{"formula": "MgHfO3", "sg": "R-3", "case": "(0001) surface", "xc": "r²SCAN+rVV10", "ionization potential [eV]": 6.06}
{"formula": "indium monosulfide", "sg": "I4/mmm, no. 139", "case": "Feᵢ", "xc": "r²SCAN, against HSE06's band edges", "defect's deepest level, from the nearer band edge [eV]": 0.19}